SevenNet-l3i5 (machine-learned potential) predicts that Sr5CaNi3Si9 (space group Amm2) has an energy of mixing from Ca2NiSi3 and Sr2NiSi3 in the P-62m structure of -3.862 meV/atom.